Calculated properties

manganese zirconium oxide MnZrO3 (space group R3c), +0.75% (0001) biaxial strain; DFT-r2SCAN; magnetic moment 0.00 μB/atom
MnGaAl intermetallic (space group P42/mmc); DFT-PBEsol; magnetic moment 0.42 μB/atom